First-principles data

Formula	Symmetry	Functional	Calculated band gap [eV]
Mo₂IrNi	No. 47	r2SCAN+rVV10	0.00